Calculated properties

According to r2SCAN meta-GGA, Sc18Co8Ga4GeSi (P4/mmm) has a bulk modulus B_0 of 83 GPa.

According to r2SCAN meta-GGA, the vanadium manganese silicide V₃Mn₅Si₁₆ (#12) has a bulk modulus B_0 of 199 GPa.

According to r²SCAN+U+rVV10, Co₂TaSbO₆ (#147) has a bulk modulus B_0 of 59 GPa.

According to r2SCAN meta-GGA, Ti₅Pt₂Cu₃In₃Sn₂ (#8) has a bulk modulus B_0 of 123 GPa.